Computed values

At the DFT (r2SCAN) level, zirconium tin silicide (Zr5SnSi2) in I4/mcm shows an ε″ (interband, 0.5 eV) of 91, an ε″ (interband, 0.75 eV) of 46, an ε″ (interband, 1 eV) of 26, an ε″ (interband, 1.25 eV) of 17, an ε″ (interband, 1.5 eV) of 16 and an ε″ (interband, 2 eV) of 17. At the DFT (r2SCAN) level, mercury ruthenium oxide (HgRu2O6) in P-31m shows an electron effective mass mn* (density of states) of 7.4 mₑ, a Nc at 300 K of 5e+20 per cm³, an energy distance to the next-lowest conduction band with the same spin orientation of 0.00 eV, a hole effective mass mh* of 1.2 mₑ, a hole DOS mass mdh of 1.8 mₑ and an effective density of states in the valence band at 300 K of 6.1e+19 per cm³. According to DFT (r2SCAN), TiRuPt in Cm has a reflectivity for light of wavelength 450 nm of 62 %, a reflectivity for light of wavelength 550 nm of 62 %, a reflectivity for light of wavelength 633 nm of 60 % and a reflectivity for light of wavelength 650 nm of 60 %. At the DFT (r2SCAN) level, SrGa3(BO3)4 in R32 shows a worst-axis resistivity scaling figure of merit ρ0 × λ of 634 ×10⁻¹⁶ Ω m² and a charge-current spin polarization Pj of -100 %.